{"compound": "corundum-type In₂S₃", "method": "DFT-HSE06", "magnetic moment [μ_B/atom]": 0.0}
{"compound": "Magnéli phase V₄O₇", "method": "DFT-r2SCAN", "magnetic moment [μ_B/atom]": 0.5}
{"compound": "Cd1 Cu2 Se3 Sn1 Te1", "space_group": "#8", "method": "r2SCAN+rVV10", "magnetic moment [μ_B/atom]": 0.0}
{"compound": "Sc5Si2Bi2", "space_group": "Cmce", "method": "DFT-r2SCAN", "magnetic moment [μ_B/atom]": 0.0}